Calculated properties

At the hybrid DFT (HSE06) level, the neutral Hf vacancy (V_{Hf}) (site 1 of 2) in NbHf₂TiO₈ (space group P1) (supercell of 36 atoms) shows a net spin moment of the cell of 1 μB and a largest spin moment on one atom of 0.610 μB.

According to DFT (LDA), Ti substituting for Bi (Ti_{Bi}) in BiCa₂AsO₆ (space group Cmc2₁) (1 of 4 replaced) has a net spin moment of the cell of 1 μB and a largest spin moment on one atom of 0.957 μB.

According to HISS, Sb substituting for Se in 1T-VSe2 (space group P-3m1) (1 in 18) has a net spin moment of the cell of 11.62 μB and a largest spin moment on one atom of 1.842 μB.

At the PBEsol+SOC level, a neutral Ba vacancy (next to 2 Se and 4 Te) in Ba4SeTe3 (space group Cmmm) (32-atom cell) (remark: doubtful: the moment doesn't fit the electron count, so bands are partly filled on this k-mesh) shows a net spin moment of the cell of 0.851 μB, a largest spin moment on one atom of 0.114 μB and a largest orbital moment on one atom, in size of 0.035 μB.